r2SCAN with HSE06 band edges gives interstitial Hf in orthorhombic perovskite strontium hafnate (space group Pnma, #62) (at the defect's most favorable μ limit) a formation energy at the VBM for charge state +4 of -10.85 eV, a formation energy at the VBM for charge state +3 of -6.27 eV, a formation energy at the VBM for charge state +2 of -2.23 eV, a formation energy at the VBM for charge state +1 of 2.90 eV, a formation energy at the VBM for charge state 0 of 7.53 eV and a formation energy at the VBM for charge state -1 of 12.96 eV.

r²SCAN gives the 197Au Mössbauer spectrum of tetragonal ZnAuSrGe₂ (space group I4̄m2, #119) a QS(Au) of -0.99 mm/s, a principal EFG component V_zz at the Au site of -9.36 ×10²¹ V/m² and an electric field gradient asymmetry η at the gold nucleus of 0.00.